First-principles data

formula; method; remark; result
LiCl(100) [Fm-3m]/Zr3GeO8(001) [I-42m]; r2SCAN+rVV10 with HSE06 band edges; -; "valence band offset of LiCl with respect to Zr3GeO8 0.119 eV; conduction band offset of LiCl with respect to Zr3GeO8 2.30 eV"
Bi2In4S9(001) [P21/m]/CuInS2(110) [I-42d]; r2SCAN+rVV10 with HSE06 band edges; -; "valence band offset of Bi2In4S9 with respect to CuInS2 -0.718 eV; conduction band offset of Bi2In4S9 with respect to CuInS2 0.398 eV"
P4/nmm TmOI(001) on I-42d CuAlTe2(001); r2SCAN+rVV10 with HSE06 band edges; 4f levels left out; "valence band offset of TmOI with respect to CuAlTe2 -0.543 eV; conduction band offset of TmOI with respect to CuAlTe2 1.36 eV"
Fm-3m CaSe(100) on I-42m Cu2WS4(001); r2SCAN+rVV10 with HSE06 band edges; -; "valence band offset of CaSe with respect to Cu2WS4 1.06 eV; conduction band offset of CaSe with respect to Cu2WS4 1.60 eV"
ThCl4(001) [I41/amd]/Ba3P4(110) [Fdd2]; r2SCAN+rVV10 with HSE06 band edges; -; "valence band offset of ThCl4 with respect to Ba3P4 -3.55 eV; conduction band offset of ThCl4 with respect to Ba3P4 0.461 eV"
MgTe2(100) [Pa-3]/Al2O3(01-12) [R-3c]; r2SCAN+rVV10 with HSE06 band edges; -; "valence band offset of MgTe2 with respect to Al2O3 4.02 eV; conduction band offset of MgTe2 with respect to Al2O3 -2.43 eV"
Te(10-10) [P3121]/B6As(10-11) [R-3m]; r2SCAN+rVV10 with HSE06 band edges; -; "valence band offset of Te with respect to B6As 2.26 eV; conduction band offset of Te with respect to B6As -0.720 eV"
P63mc AlN(10-10) on P4/nmm LaCuOSe(101); r2SCAN+rVV10 with HSE06 band edges; -; "valence band offset of AlN with respect to LaCuOSe -2.08 eV; conduction band offset of AlN with respect to LaCuOSe 0.942 eV"